{"formula": "MgMo2O5", "sg": "Cmcm", "xc": "r²SCAN+U", "frequency of the lowest Γ-point optical mode [cm^-1]": 83}
{"formula": "Sc2V3O8", "sg": "C2, #5", "xc": "r²SCAN", "frequency of the lowest Γ-point optical mode [cm^-1]": 70}
{"formula": "olivine LiNiPO4", "xc": "r²SCAN+U", "frequency of the lowest Γ-point optical mode [cm^-1]": 114}
{"formula": "Co-åkermanite (Ca2CoSi2O7)", "xc": "r²SCAN+U", "frequency of the lowest Γ-point optical mode [cm^-1]": 47}
{"formula": "Mg3MnTe4", "sg": "I-42m, #121", "xc": "r²SCAN", "frequency of the lowest Γ-point optical mode [cm^-1]": 56}
{"formula": "GdInO3", "sg": "Pnma, #62", "xc": "r²SCAN", "frequency of the lowest Γ-point optical mode [cm^-1]": 51}
{"formula": "Ni5ZrO4(BO3)2", "sg": "Pmc21, #26", "xc": "r²SCAN+U", "frequency of the lowest Γ-point optical mode [cm^-1]": 66}
{"formula": "Na7Cd5", "sg": "C2/m, #12", "xc": "r²SCAN+rVV10", "frequency of the lowest Γ-point optical mode [cm^-1]": 22, "highest Γ-point phonon frequency without LO–TO splitting [cm^-1]": 179}